First-principles data

MoSeTe (P$\bar{3}$m1, trigonal) / PBE0@PBE / calculated band gap 1.39 eV